First-principles data

beta-BiI (space group C2/m) by r2SCAN+D4 → magnetization M 0.00 μB/atom
trigonal NiAuIn<sub>2</sub> (space group P-3m1) by r2SCAN meta-GGA → magnetization M 0.00 μB/atom
trigonal SrMgZnN<sub>2</sub> (space group P3m1) by r2SCAN meta-GGA → magnetization M 0.00 μB/atom
Sc2GaC (space group P63/mmc) by r2SCAN meta-GGA → magnetization M 0.00 μB/atom